Calculated properties

According to GGA-PBE, tetragonal OsOCl4 (I4) has a mass per unit volume of 2.82 g/cm3 and an E_coh per atom of 3.46 eV atom⁻¹.
At the r²SCAN level, orthorhombic CaCr2Se4 (Imma) shows a mass per unit volume of 4.84 g/cm3, an E_compound − E_competing phases of 52 meV atom⁻¹ and an E_coh per atom of 3.95 eV atom⁻¹.
At the r²SCAN level, monoclinic LiBeAlN2 (P2_1/c) shows a mass per unit volume of 2.60 g/cm3, an E_compound − E_competing phases of 46 meV atom⁻¹ and an E_coh per atom of 4.91 eV atom⁻¹.
According to r²SCAN, monoclinic CoOsO2Cl4 (C2/m) has a mass per unit volume of 3.51 g/cm3, an E_compound − E_competing phases of 131 meV atom⁻¹ and an E_coh per atom of 3.75 eV atom⁻¹.